Task: estimate the r2SCAN result for an O atom (bonded to 1 In, 1 Ga and 2 Zn; 2.64 Å from the defect) at an O vacancy holding one H (charge -1; as H on metal; the missing O was bonded to 2 Ga and 2 Zn; nearest metals Zn at 1.3 Å, Zn at 1.6 Å, Ga at 2.3 Å, In at 2.8 Å and Ga at 3.2 Å) in amorphous InGaZnO4 (cooled at 3 K/ps) (remark: such values missed their lab check; a learned potential made the glass; it may ionize in a larger cell; metals trap two of the electrons, and in HSE06 such forms are almost never as stable as charge +1).
Answer: oxygen-17 quadrupolar coupling C_Q -2.98 MHz and EFG asymmetry parameter η 0.24

Task: estimate the LAK on r²SCAN geometries result for an O atom (bonded to 2 Ga and 2 Zn at 1.89 to 2.19 Å) in In-Ga-Zn oxide (amorphous, 1:3:2 metal atomic ratio) (pristine structure from quench run 2) (remark: such values missed their lab check; a learned potential made the glass; the sign means little, as η is near 1).
Answer: oxygen-17 quadrupolar coupling C_Q 2.86 MHz

Q: What does r2SCAN give for an O atom (bonded to 4 In; 3.92 Å from the defect) at an O vacancy holding one H (charge -1; as H on metal; the missing O was bonded to 3 In and 1 Zn; nearest metals In at 2.0 Å, In at 2.1 Å, Zn at 2.3 Å, In at 2.5 Å and Zn at 3.3 Å) in In-Ga-Zn oxide (amorphous, 2:1:1 metal atomic ratio) (remark: such values missed their lab check; a learned potential made the glass; it may ionize in a larger cell; metals trap two of the electrons, and in HSE06 such forms are almost never as stable as charge +1; includes a lasting rearrangement of the glass)?
A: The oxygen-17 quadrupolar coupling C_Q is 3.60 MHz and the EFG asymmetry parameter η is 0.68.

Task: estimate the HSE06 on r²SCAN geometries result for an O atom (bonded to 1 In and 3 Zn at 1.97 to 2.12 Å) in In-Ga-Zn oxide (amorphous, 5:1:6 metal atomic ratio) (pristine structure from quench run 1) (remark: such values missed their lab check; a learned potential made the glass).
Answer: oxygen-17 quadrupolar coupling C_Q 3.31 MHz

Q: What does LAK on r²SCAN geometries give for an O atom (bonded to 3 In and 1 Ga; 3.07 Å from the defect) at an O vacancy holding two H (charge +2; as one H on metal and a hydroxyl; the missing O was bonded to 1 In and 2 Ga; nearest metals Ga at 1.8 Å, Ga at 1.9 Å, In at 2.4 Å, Ga at 3.4 Å and In at 3.8 Å) in amorphous In-Ga oxide (In:Ga = 1:1) (remark: such values missed their lab check; a learned potential made the glass; the sign means little, as η is near 1)?
A: The oxygen-17 quadrupolar coupling C_Q is 2.12 MHz.

Task: estimate the HSE06 on r²SCAN geometries result for an O atom (bonded to 3 In and 1 Ga at 1.96 to 2.22 Å) in In-Ga-Zn oxide (amorphous, 2:2:1 metal atomic ratio) (pristine structure from quench run 7) (remark: such values missed their lab check; a learned potential made the glass; the sign means little, as η is near 1).
Answer: oxygen-17 quadrupolar coupling C_Q 2.02 MHz

Task: estimate the HSE06 on r²SCAN geometries result for an O atom (bonded to 2 Ga and 1 Zn; 2.57 Å from the defect) at an O vacancy (charge +2; the missing O was bonded to 2 Ga and 1 Zn; nearest metals Zn at 2.2 Å, Ga at 2.3 Å, Ga at 2.6 Å, Zn at 3.3 Å and Zn at 3.5 Å) in In-Ga-Zn oxide (amorphous, 1:2:1 metal atomic ratio) (remark: such values missed their lab check; a learned potential made the glass).
Answer: oxygen-17 quadrupolar coupling C_Q 6.14 MHz

Q: What does HSE06 on r²SCAN geometries give for an O atom (bonded to 1 In, 1 Ga and 1 Zn at 1.83 to 2.13 Å) in amorphous In-Ga-Zn oxide (In:Ga:Zn = 1:1:2) (defect-free, quenched sample 5) (remark: such values missed their lab check; a learned potential made the glass)?
A: The oxygen-17 quadrupolar coupling C_Q is 5.61 MHz.